Crystal & Theory & Remark & Result \\
\hline
I-42d ZnSiAs2(110) on P-4m2 AlInP2(100) [zincblende (110)], fit 2 & r2SCAN+rVV10 & - & work of separation 1.94 J/m²; shortest distance across 2.29 Å; interface dipole 0.07 eV \\
NbN(10$\bar{1}$0) [P$\bar{6}$m2] with a LiPd(10$\bar{1}$0) [P$\bar{6}$m2] overlayer & r2SCAN+rVV10 & - & work of separation 2.00 J/m²; shortest distance across 2.08 Å; contact potential -2.38 eV \\
BaZnOS(010) [Cmcm] with a MgI$_{2}$(01$\bar{1}$1) [P$\bar{3}$m1] overlayer & r2SCAN+rVV10 & - & work of separation 0.46 J/m²; shortest distance across 2.47 Å; interface dipole 0.22 eV \\
CaCN$_{2}$(01$\bar{1}$2) [R$\bar{3}$m] with a NaLuS$_{2}$(10$\bar{1}$4) [R$\bar{3}$m] overlayer & r2SCAN+rVV10 & - & work of separation 0.61 J/m²; shortest distance across 2.32 Å; interface dipole 0.70 eV \\
Zr(10$\bar{1}$0) [P6$_{3}$/mmc] with a Ti$_{2}$AlN(10$\bar{1}$0) [P6$_{3}$/mmc] overlayer & r2SCAN+rVV10 & - & work of separation 2.81 J/m²; shortest distance across 2.24 Å; contact potential 0.18 eV \\
P-4m2 AlInAs2(100) [zincblende (110)] on P-4m2 AlGaAs2(100) [zincblende (110)] & r2SCAN+rVV10 & - & work of separation 1.94 J/m²; shortest distance across 2.43 Å; interface dipole 0.05 eV \\
PtTe$_{2}$(0001) [P$\bar{3}$m1] with a ScB$_{12}$(111) [Fm$\bar{3}$m] overlayer & r2SCAN+rVV10 & - & work of separation 1.02 J/m²; shortest distance across 2.28 Å; contact potential 0.71 eV \\
RuAl(110) coating on PtCoO$_{2}$(01$\bar{1}$2) & r2SCAN+rVV10 & this method failed its lab check & work of separation 2.92 J/m²; work of adhesion (at most twice the metal's surface energy) 2.92 J/m²; contact angle 85 degrees \\
bilayer MgPSe$_{3}$ & r2SCAN+rVV10 & this method failed a lab check: work of separation & work of separation 0.235 J/m² \\
W(110) coating on YVO$_{4}$(110) & r2SCAN+rVV10 & this method failed a lab check: a work of adhesion's change between two substrates & work of separation 1.69 J/m²; work of adhesion (at most twice the metal's surface energy) 1.69 J/m²; contact angle 125 degrees \\
CdZnTe$_{2}$(112) [P$\bar{4}$m2] [zincblende (110)] with a TaSe$_{3}$(001) [P2$_{1}$/m] overlayer & r2SCAN+rVV10 & this method failed a lab check: work of separation & work of separation 0.21 J/m² \\
RbErO$_{2}$(10$\bar{1}$4) [R$\bar{3}$m] with a VIr$_{3}$(110) [Pm$\bar{3}$m] overlayer & r2SCAN+rVV10 & this method failed a lab check: work of separation & work of separation 1.63 J/m² \\
NbBO$_{4}$(110) [I4$_{1}$/amd] with an InSb(111)A [F$\bar{4}$3m] overlayer & r2SCAN+rVV10 & - & work of separation 0.40 J/m²; shortest distance across 2.41 Å; interface dipole -0.93 eV \\
Pm-3m Mg3NF3(100) on Pmn21 AgCd2GaS4(100) & r2SCAN+rVV10 & - & work of separation 0.64 J/m²; shortest distance across 1.95 Å; interface dipole -0.93 eV \\
TiRe(100) [Pm$\bar{3}$m] with a ZrS(001) [P4/nmm] overlayer & r2SCAN+rVV10 & - & work of separation 2.71 J/m²; shortest distance across 2.26 Å; contact potential -1.14 eV \\
I4/mcm SrS2(112) on I-42d CuAlTe2(110) & r2SCAN+rVV10 & - & work of separation 0.97 J/m²; shortest distance across 2.40 Å; interface dipole -1.76 eV \\
NiSi(111) [Pnma] with a NbN(10$\bar{1}$0) [P$\bar{6}$m2] overlayer & r2SCAN+rVV10 & - & work of separation 2.44 J/m²; shortest distance across 1.77 Å; contact potential 1.08 eV \\
Fm-3m Pd(111) on P21/m V2O5(001) & r2SCAN+rVV10 & this method failed a lab check: work of separation & work of separation 0.86 J/m² \\
P63/mmc Zr(0001) on P42/mnm GeO2(110) & r2SCAN+rVV10 & this method failed a lab check: work of separation & work of separation 3.22 J/m² \\
ZnCl$_{2}$(110) [Pna2$_{1}$] with a GaN(10$\bar{1}$0) [P6$_{3}$mc] overlayer & r2SCAN+rVV10 & - & work of separation 0.92 J/m²; shortest distance across 1.91 Å; interface dipole -0.01 eV \\
Al(001) coating on NbN(001) & r2SCAN+rVV10 & this method failed its lab check & work of separation 1.67 J/m²; work of adhesion (at most twice the metal's surface energy) 1.67 J/m²; contact angle 67 degrees \\
Zr$_{9}$S$_{2}$(001) [I4$_{1}$/amd] with a TaNi$_{2}$(001) [I4/mmm] overlayer & r2SCAN+rVV10 & - & work of separation 4.41 J/m²; shortest distance across 2.56 Å; contact potential 1.56 eV \\
I222 Ag2BaSnS4(001) on Ia-3 Sc2O3(100) & r2SCAN+rVV10 & - & work of separation 1.04 J/m²; shortest distance across 2.11 Å; interface dipole 1.28 eV \\
MnPd(110) [P4/mmm] with a Pt$_{2}$Ge(10$\bar{1}$0) [P$\bar{6}$2m] overlayer & r2SCAN+rVV10 & - & work of separation 3.34 J/m²; shortest distance across 2.57 Å; contact potential 0.84 eV \\
Ir(111) coating on BaO(001) & r2SCAN+rVV10 & this method failed a lab check: a work of adhesion's change between two substrates & work of separation 1.09 J/m²; work of adhesion (at most twice the metal's surface energy) 1.09 J/m²; contact angle 129 degrees \\
SrF$_{2}$(111) [Fm$\bar{3}$m] with a MoO$_{2}$(001) [P4$_{2}$/mnm] overlayer & r2SCAN+rVV10 & this method failed a lab check: work of separation & work of separation 1.09 J/m² \\
Li(110) coating on Hf-terminated HfB$_{2}$(0001) & r2SCAN+rVV10 & - & work of separation 2.18 J/m²; work of adhesion (at most twice the metal's surface energy) 1.10 J/m²; contact angle 0 degrees; spacing 2.61 Å \\
FeSi(110) [P2$_{1}$3] with a ZrO$_{2}$(100) [P4$_{2}$/nmc] overlayer & r2SCAN+rVV10 & - & work of separation 1.60 J/m²; shortest distance across 1.70 Å; interface dipole -2.39 eV \\
As$_{2}$Se$_{3}$(010) [P2$_{1}$/c] with a TiS$_{3}$(001) [P2$_{1}$/m] overlayer & r2SCAN+rVV10 & - & work of separation 0.29 J/m²; shortest distance across 3.38 Å; interface dipole 0.00 eV \\
Ta$_{3}$N$_{5}$(001) [Cmcm] with a Nb$_{6}$C$_{5}$(110) [C2/m] overlayer & r2SCAN+rVV10 & this method failed a lab check: work of separation & work of separation 3.50 J/m² \\
CrGeTe$_{3}$(0001) [R$\bar{3}$] with a Nb$_{2}$B$_{3}$(010) [Cmcm] overlayer & r2SCAN+rVV10 & this method failed a lab check: work of separation & work of separation 1.99 J/m² \\
Sr$_{3}$Ti$_{2}$O$_{7}$(001) [I4/mmm] with a SrMoO$_{4}$(001) [I4$_{1}$/a] overlayer & r2SCAN+rVV10 & - & work of separation 0.84 J/m²; shortest distance across 2.48 Å; interface dipole 1.37 eV \\